Calculated properties

At the r2SCAN level, a substitutional Pd impurity at the Al site in Nb₂AlC MAX phase (P6₃/mmc) (1 of 8 replaced) (remark: doubtful) shows a substitution energy of 0.90 eV.
At the rVV10 level, GeGaSbSe (P3m1) (remark: doubtful: it relaxed to a cell whose proportions differ from the given one's by over 8%) shows a volume of 28.1 Å³ per atom.
According to PBEsol, In4GaP4As (I-4m2) has a volume of 24.8 Å³ per atom.
According to HSE06, a neutral vacant W site (site 2 of 2) in monoclinic WTi₂SiC₄ (Pm) (calculated in a cell of 32 atoms) has a density of states within about 0.4 eV of the Fermi level of 0.217 states/eV per atom.
At the PBEsol+DMFT level, monoclinic TaV₂N (C2/m) shows a computed band gap of 0.00 eV.
According to HSE06, a (0 1 0) slab of orthorhombic CsHg₂InSe₄ (I222) (12.6 Å thin film) has a mean distance to the nearest neighbour of 2.642 Å, a distance between the film's outermost nuclei of 11.63 Å and a shortest distance between two atoms of 2.451 Å.
At the PBEsol level, rhombohedral Pt₅Pd₃ (R3̄m) shows a density of states within about 0.4 eV of the Fermi level of 1.582 states/eV per atom.
According to r2SCAN, a substitutional Pd impurity at the Pt site (10-fold site) in orthorhombic MoPt₂Si₃ (Pmc2₁) (1 of 8 replaced) has a lattice constant a of 3.475 Å, a lattice constant b of 9.215 Å, a lattice constant c of 5.505 Å, a mean distance from the doped site to its 10 nearest neighbours of 2.670 Å and a change in volume per atom of -0.165 %.